optB88-vdW//r2SCAN+rVV10 gives HfCl4 adsorbed on a full inhibitor layer of butyl(dimethylamino)dimethylsilane (bound by SiMe2(nBu)(NMe2) + H* → SiC6H15* + C2H7N; 2.1 per nm²), less one molecule per cell, on a-SiO2 with a surface OH coverage of 4.1 per nm² (1.45 nm² cell) (remark: not checked against measurements; one patch of a glass that a learned potential made; the slab has a lower form) an adsorption energy for molecular (undissociated) adsorption, negative if favorable of -1.03 eV. ωB97M-V/SMD//B3LYP-D4 predicts that the second transition state in the aqueous cleavage of the Si-Si bond of SiH(SiH3)2-SiH3 (a cluster model of silicon) by OH⁻ (3 further explicit waters, etchant at 1 mol/L, associative path; at this point: Si-Si breaks) has a Wiberg index of the scissile Si–Si bond to the leaving group of 0.49, an IAO atomic charge at the Si centre of 0.56 e and an intrinsic atomic orbital (IAO) charge of the departing silicon of -0.04 e. r2SCAN predicts that the F_{N}–P_{N} center in wurtzite GaN (space group P6_3mc, #186) (charge 0) has an atoms-in-molecules (AIM) charge of one gallium atom 4.2 Å from the defect's center of 1.62 e, a N Bader charge averaged over 2 atoms located 4.4 Å from the center of the defect of -1.61 e and an atoms-in-molecules (AIM) charge of one nitrogen atom 4.5 Å from the defect's center of -1.59 e. TASK predicts that V_O with added N near the a-HfO2/a-In2O3 interface (1.3 Å into the amorphous In2O3 from interface 1) (remark: one site in one model; a metastable level in HSE06; the glass itself may hold the carrier; includes a wider rearrangement of the stack; the same calculation in HSE06 missed its lab check) has a thermodynamic transition level ε(+2/+1) relative to the valence band maximum of amorphous In2O3 of 1.16 eV and a thermodynamic transition level ε(+1/0) relative to the valence band maximum of amorphous In2O3 of 1.48 eV. r2SCAN+rVV10 gives the etch step (*Si)SiF3 + HF(g) → *SiH + SiF4(g) (HF breaking the last Si-Si back bond; once the site has reacted with 2 HF) on hydrogen-terminated silicon (110) with one Si-H bond per top-layer atom (1.25 nm² cell) (remark: its k-points omit Γ, so the gap may be too wide) an E_HOMO (slab, before reaction, vs. vacuum) of -5.54 eV and a lowest unoccupied level of the slab relative to the vacuum level before reaction of -3.48 eV. PBEsol on r2SCAN+rVV10 geometries predicts that substitutional Sc on the Al site with a paired N vacancy at the 180° domain boundary on the (10-10) plane in wurtzite AlN (the zigzag inversion boundary IDB*, charge +1, defect at (0.333, 0.667, 0) and (0.667, 0.333, 0) of the non-polar parent's cell, one defect per 93 Å² of wall, wall moving held flat) (remark: not checked against measurements; uncorrected for its images' field, which can attract the wall) has a domain-wall step barrier through the defect, easier direction of 2.112 eV, a barrier to the wall stepping through the defect in the less favorable direction of 2.188 eV, a maximum cumulative energy rise as the domain wall passes the defect, easier direction of 3.113 eV and a maximum cumulative energy rise as the domain wall passes the defect, harder direction of 3.128 eV. RPBE-D3//r2SCAN+rVV10 predicts that the β-Si3N4(0001) surface bearing 6.0 OH and 6.0 NH per nm², with adsorbed N2O (coverage 0.67 per nm², intact) (remark: not checked against measurements; the surface is metastable, as it has a lower form) has an E_slab+ads − E_slab − E_ads,free of -0.23 eV. binary-encounter-Bethe (BEB) theory on Hartree-Fock orbitals with an ωB97M-V threshold predicts that gaseous RuCpH (name: (cyclopentadienyl)hydridoruthenium) (remark: not checked against measurements; Hartree-Fock's electronic state may differ from DFT's) has an electron-impact ionisation rate coefficient for Maxwellian electrons at kT = 2 eV of 1e-15 m³/s, an electron-impact ionisation rate coefficient for Maxwellian electrons at kT = 3 eV of 5.8e-15 m³/s, an electron-impact ionisation rate coefficient for Maxwellian electrons at kT = 5 eV of 3e-14 m³/s and an electron-impact ionisation rate coefficient for Maxwellian electrons at kT = 10 eV of 1.3e-13 m³/s.